First-principles data

| Crystal | Case | Method | Remark | NQCC C_Q for ¹⁷O [MHz] | Quadrupole asymmetry parameter η |
|---|---|---|---|---|---|
| low-density amorphous structure of InGaZnO$_4$ at 5.24 grams per cubic centimetre | O atom (bonded to 1 In, 1 Ga and 2 Zn; 2.89 Å from the defect) at interstitial H (charge -1; as H on metal; nearest metals Zn at 1.7 Å, Zn at 1.8 Å, Zn at 2.9 Å, In at 3.0 Å and Ga at 3.6 Å) | r²SCAN | such values missed their lab check; a learned potential made the glass; usually not the lowest form at this charge; includes a lasting rearrangement of the glass | -2.00 | 0.78 |